First-principles data

Task: estimate the r2SCAN+rVV10 result for interstitial C at the coincidence interface of B20 CoSi(001) with two sheets of graphene (one solute atom per 0.77 nm², matched at 4:15 surface cells, rotated by 15°, graphene strained by 0.8% and -3%) (remark: not checked against measurements; an idealized interface, with no sites tried inside the graphene; may not be fully relaxed; the host has moments that may be an artifact; the interface was relaxed in a higher electronic state).
Answer: free-surface segregation energy from an interstitial site in bulk CoSi (negative if bound), solute on the CoSi fracture surface -2.72 eV

Q: What does DFT (r2SCAN) give for F in an interstitial site at the commensurate B20 CoSi(001)/TiN(111) interface with Ti termination on the TiN side (areal solute density 1/1.15 nm⁻², commensurate 6:15 surface cells, θ = 0°, ε(TiN) = 1.5%, -2.4%) (remark: not checked against measurements; an idealized interface, with no sites tried inside the TiN; may not be fully relaxed; the host has moments that may be an artifact; the interface was relaxed in a higher electronic state; the conductor would break within itself first)?
A: The free-surface segregation energy from an interstitial site in bulk CoSi (negative if bound), solute on the CoSi fracture surface is -6.44 eV.

Q: What does DFT (r2SCAN) give for interstitial N at the coincidence interface of B20 CoSi(001) with Ta-terminated WC-type TaN(0001) (areal solute density 1/1.54 nm⁻², commensurate 8:21 surface cells, θ = 0°, ε(TaN) = -0.5%, -1.5%) (remark: not checked against measurements; an idealized interface, with no sites tried inside the TaN; the host has moments that may be an artifact; the interface was relaxed in a higher electronic state; the conductor would break within itself first)?
A: The fracture-surface segregation energy of an interstitial solute relative to bulk CoSi, solute on the TaN side (negative if bound) is -5.71 eV.